DD-r²SCANH with spin-orbit coupling run on AuF4K in #140 finished: DD-r2SCANH minimum direct gap minus fundamental gap = 0.01 eV